Compound & Space group & Case & Functional & Remark & Zr-91 spin-dipolar hyperfine constant A$_{dip}$ (A∥ = A$_{iso}$ + 2A_dip) [MHz] \\
\hline
monoclinic ZrO2 & P21/c & C on O's site next to Sc on Zr's site, charge 0, spin 1/2, on the O site with 3 Zr at a mean 2.09 Å, about C1 symmetry, nucleus: Zr with 6 O at 2.04 to 2.34 Å and 1 C at 2.41 Å, 2.41 Å from the atom with the most spin & PBEsol on HSE06 geometries & this charge is never the stable one; the isotropic part lacks core polarization & -5.11 \\
ordered Hf$_{0.5}$Zr$_{0.5}$O$_{2}$ & Pc & scandium–hydrogen defect pair (Sc$_{\mathrm{Hf}}$–H$_{\mathrm{i}}$), polar orthorhombic phase, Hf and Zr in alternate (001) planes, charge -1, spin 1/2, about C1 symmetry, nucleus: Zr with 7 O at 2.06 to 2.30 Å, with the most spin & HSE06 & hardly checked against measurements for such a metal; this charge is never the stable one; the orbital term is left out, and may be large; the isotropic part lacks core polarization & -16.8 \\